Simulation summary

Ba2SrTeO6 in R-3 | r2SCAN+U ΔSCF, scaled to measurement | estimated energy of Ce³⁺'s lowest 4f-5d absorption: 3.35 eV